Computed values

When Tb7RhI12 [R-3] is calculated with Boltzmann equation in r2SCAN, the proportion of the phonon thermal conductivity due to interband tunnelling at 300 K in r2SCAN is 12.78 %, the ratio of κ_L in the most conductive direction to that in the least conductive at 300 K (Boltzmann transport, r²SCAN) is 1.10, the worst-direction phonon thermal conductivity k_ph at 300 K (Boltzmann transport, r2SCAN) is 0.49 W/m·K, the r2SCAN average phonon linewidth-to-frequency ratio at 300 K is 2.6 % and the average lattice thermal conductivity at 300 K from the Boltzmann transport equation with r2SCAN is 0.50 W/m·K.